Simulation summary

Ag2SiP2 (I-42d) | DFT (r2SCAN) | formation energy: -0.12 eV/atom
half-Heusler NbIrGe | hybrid DFT (HSE06) | formation energy: -0.82 eV/atom
HfB (Cmcm) | DFT (r2SCAN) | formation energy: -0.78 eV/atom; vs lab value: HfB (phase not stated): formation enthalpy -47 kcal/mol (298 K)
Fe3Al2Si3 (P-1) | DFT (r2SCAN) | formation energy: -0.29 eV/atom
Cs6Cr7Te10 (Amm2) | DFT (r2SCAN) | formation energy: -0.75 eV/atom
LiGaS2 (Pna21) | DFT (r2SCAN) | formation energy: -1.19 eV/atom
LaNiO2(O2) (P-1) | r²SCAN+U | formation energy: -1.90 eV/atom
AlP3N6 (Ia-3) | DFT (r2SCAN) | formation energy: -0.23 eV/atom
ZnThN2 (R-3m) | hybrid DFT (HSE06) | formation energy: -1.00 eV/atom
Y2Pt3Al5 (Cmc2_1) | DFT (r2SCAN) | formation energy: -1.09 eV/atom
CdZnMo3O8 (P63mc) | r²SCAN+U | formation energy: -1.79 eV/atom
Ba3Cu26O16 (C222) | r²SCAN+U | formation energy: -0.88 eV/atom
(NO)F·3HF (Cc) | r²SCAN+rVV10 | formation energy: -1.32 eV/atom
W4PCl11 (C2/m) | r²SCAN+U+rVV10 | formation energy: -0.92 eV/atom
LaAlN2 (P2_12_12_1) | DFT (r2SCAN) | formation energy: -1.44 eV/atom
ordered Zr0.5Ti0.5N (R-3m) | DFT (r2SCAN) | formation energy: -1.89 eV/atom